DFT results

rev-vdW-DF2 predicts that an iridium atom occupying a niobium lattice site (Ir(Nb)) (site 1 of 3) in NbSe₂ (niobium diselenide) [P6̄m2] (1 out of 12) has a substitution energy E_sub of 1.76 eV.